Simulation summary

PBEsol run on H2K2S (I4/mmm) (remark: without LO-TO splitting) finished: highest-frequency Γ mode without LO–TO splitting = 3958 cm^-1
rVV10+U run on BiLu2Te (R-3m) finished: density of states within about 0.2 eV of the Fermi energy = 0.443 states/eV per atom, average Fermi velocity = 5.994 10⁵ m/s
r2SCAN run on Al6CoIr2Ti3 (Cmmm), at 5 GPa finished: calculated Eg = 0.00 eV
v2-sregTM run on Sr2Fe2OS2Cl2 (I4/mmm) finished: density of states within about 0.2 eV of the Fermi energy = 0.498 states/eV per atom, spin polarization near EF = -36.76 %, maximum spin magnetic moment on a single atom = 3.498 μB
M11 run on ordered Ge0.5Si0.5C (P-6m2) finished: calculated Eg = 6.48 eV
PET-OMAD-S (machine-learned potential) run on TiAl (titanium aluminide) (P4/mmm) finished: average volume per atom = 16.3 Å³ per atom
HSEsol run on Ca2Ga2In (Immm) finished: density of states within about 0.2 eV of the Fermi energy = 0.485 states/eV per atom
PET-MAD-S 1.6+D3(BJ) (machine-learned potential) run on As2MgP2 (P2_1/c) finished: bulk elastic modulus = 74 GPa
GLLB-SC run on Ca2GeN4Si (I-4) finished: calculated Eg = 6.13 eV
LDA run on MgCdZn3Te5 (R3m) finished: average volume per atom = 29.6 Å³ per atom
PET-OMat-S (machine-learned potential) run on Al2BaO7Sb2 (R32), +1.2% uniaxial strain along [11-20] finished: energy relative to the unstrained structure = 0.729 meV atom⁻¹, uniaxial stress (tension positive) = 1.093 GPa
HSE06 run on LaLuMgO6Si (R3) finished: calculated Eg = 6.80 eV
SCAN0 run on AuCuLiPSe4 (I-4), +1.5% uniaxial strain along [001] finished: calculated Eg = 2.37 eV
MS0 run on InMg2Rh3 (Cmmm) finished: calculated Eg = 0.00 eV
HSE03 run on AgBi3O6 (P2/m) finished: electron effective mass = 1.00 m₀
HSE06 run on CaH6IrLi (F-43m) finished: average volume per atom = 9.5 Å³ per atom